Simulation summary

r2SCAN run on Sc5O2 in R-3m, #166 finished: ρ_calc = 3.64 g/cm^3, decomposition energy (negative if stable) = 32 meV per atom, cohesive energy (E_coh) = 5.48 eV/atom, density of states at the Fermi level = 0.52 per eV per atom